Computed values

With r²SCAN, we obtain for Al3GaO4 [#5] a density of 3.481 g/cm³, a mean distance to the nearest neighbour of 1.891 Å, a lattice constant a of 4.992 Å, a lattice constant b of 8.288 Å, a lattice constant c of 4.995 Å and a β of the conventional cell of 97.67 °.

With GGA-PBEsol, we obtain for chalcopyrite AgInS2 a density of 4.994 g/cm³, a mean distance to the nearest neighbour of 2.485 Å, a lattice constant a of 5.801 Å, a lattice constant c of 11.34 Å and a mean distance from Ag to its 4 nearest neighbours of 2.508 Å. In experiments on it, the density is 4.97 g/cm³ (chalcopyrite) and a = 5.828, c = 11.19 Å (chalcopyrite, 298 K, low-temperature form).